With RPBE on r2SCAN geometries, we obtain for one impact of a neutral 12 eV H atom on p(2×2)-reconstructed clean Si(100) with buckled dimers (incident along the normal, aimed at a point 0.1 Å from the middle of the widest gap between the top atoms, on a line that passes 2.00 Å from Si 1.4 Å below the top and 0.10 Å from Si 2.7 Å below the top, slab at 0 K, at the moment of the greatest force on the projectile) (remark: not checked against measurements; one trajectory, not a mean) a potential energy relative to the slab at rest and the projectile at infinity of 11.39 eV.

With r2SCAN, we obtain for one impact of a neutral 15 eV He atom on clean (100) surface of tungsten (incident along the normal, on a line that passes 0.93 Å from W at the top and 1.44 Å from W 1.5 Å below the top, slab at 0 K, at the moment of the greatest force on the projectile) (remark: not checked against measurements; one trajectory, not a mean) a potential energy relative to the slab at rest and the projectile at infinity of 10.68 eV.